{"compound": "rhombohedral Ca2 Cu1 Pt3", "space_group": "R3̄m", "system": "substitutional manganese impurity at the copper site, on 1 of 4 sublattice sites", "method": "r²SCAN", "density of states within about 0.4 eV of the Fermi energy [states/eV per atom]": 0.454, "spin polarization near E_F [%]": 0.71, "net spin magnetisation per cell [μ_B]": 4.284, "largest on-site spin moment [μ_B]": 4.005}
{"compound": "tetragonal Co1 V2", "space_group": "I4/mcm", "method": "MS2", "density of states within about 0.4 eV of the Fermi energy [states/eV per atom]": 1.093}
{"compound": "tetragonal U₃Si", "system": "substitutional germanium impurity at the silicon site, doped with 25% germanium", "method": "TM", "density of states within about 0.4 eV of the Fermi energy [states/eV per atom]": 2.173}
{"compound": "Y4Ru3Rh", "space_group": "P4/mmm", "system": "Ag substituting for Ru (site 2 of 3), 1 in 12", "method": "GGA-PBEsol", "density of states within about 0.4 eV of the Fermi energy [states/eV per atom]": 0.626}